Calculated properties

With RPBE//rev-vdW-DF2, we obtain for the splitting of Al(C<sub>2</sub>H<sub>5</sub>)<sub>3</sub>* into Al(C<sub>2</sub>H<sub>5</sub>)<sub>2</sub>* and C<sub>2</sub>H<sub>5</sub>* on the aluminum-terminated (110) face of Al<sub>3</sub>Ti already carrying 17.9 adsorbed titanium atoms per square nanometer (1.4 nm² cell) (remark: the program warned about an electronic state; no saddle, and the path may rise further) a maximum energy along the proposed reaction path, relative to the gas-phase reactant of -1.78 eV.